[r²SCAN-D4//ωB97X-D3(BJ)] the gas-phase ion-pair formation e⁻ + W(PH3) → W⁻ + PH3⁺ + e⁻ (remark: not checked against measurements; includes a large, rough spin-orbit shift; a ground state's spin is unsure; the neutral has a lower form): thermochemical onset at 0 K = 9.55 eV
[scalar-relativistic PBE0] an isolated pair of neutral Rb and Ta atoms, lowest electronic state found, relative to the separate atoms (remark: not checked against measurements; lacks spin-orbit coupling, which matters here): E_int at R = 1.8 Å = 8.771 eV, E_int at R = 2 Å = 3.967 eV, E_int at R = 2.2 Å = 1.811 eV, E_int at R = 2.4 Å = 0.652 eV, E_int at R = 2.6 Å = -0.047 eV, E_int at R = 2.8 Å = -0.448 eV